Q: What does DFT-PBEsol give for CdGeSe$_{4}$Zn [I-4] (remark: doubtful)?
A: The static k value is 11.9.

As measured, Ge3N4 (phase not stated) has a static permittivity of 6.5 (film).
Q: What does DFT-PBEsol give for β-Ge$_{3}$N$_{4}$ [P6$_{3}$/m]?
A: The static k value is 10.2.

Q: What does r2SCAN+D3(BJ)-ATM give for ordered Al$_{0.75}$Ga$_{0.25}$O [C2]?
A: The static k value is 10.0.

Q: What does DFT-PBEsol give for AlGaHgSe$_{3}$Te [P1] (remark: doubtful)?
A: The static k value is 12.9.

Task: estimate the DFT-PBEsol result for LiAgS [Cmme].
Answer: static k value 8.9

Q: What does DFT-PBEsol give for KLi2Sb [R-3m] (remark: doubtful)?
A: The static k value is 12.9.

Task: estimate the DFT-PBEsol result for ordered Mg$_{0.4}$Zn$_{0.6}$O [R3m] (remark: doubtful).
Answer: static k value 8.2

Q: What does DFT-r2SCAN give for H$_{6}$KLiRbRh [P3m1]?
A: The static k value is 6.9.

Q: What does DFT-r2SCAN give for Cs2TeS2 [Cmc21]?
A: The static k value is 8.1.

Q: What does DFT-r2SCAN give for Be2Zn3S4Se [I-4m2] (+1.2% shear strain between [100] and [001])?
A: The static k value is 8.2.

As measured, unstrained O2Ti (phase not stated) has a static permittivity of 100 (typical value).
Q: What does DFT-r2SCAN give for columbite O$_{2}$Ti (applied [001]–[100] shear of +5.4%)?
A: The static k value is 72.5.

Q: What does DFT-PBEsol give for Al2SnSe [I-42d] (+3% biaxial strain in the (110) plane) (remark: doubtful)?
A: The static k value is 17.9.

Q: What does DFT-r2SCAN give for MgCd2HgS4 [I-42m] (+1% biaxial strain in the (001) plane, other dimensions held)?
A: The static k value is 10.7.

Q: What does DFT-r2SCAN give for F$_{6}$PbSr [R-3]?
A: The static k value is 5.3.

Task: estimate the DFT-PBEsol result for Cs$_{2}$S$_{3}$Si [C2/m] (-0.75% axial strain in the [010] direction).
Answer: static k value 8.1

Q: What does DFT-PBEsol give for ordered Mg$_{0.5}$Cd$_{0.5}$In$_{2}$O$_{4}$ [F-43m]?
A: The static k value is 10.4.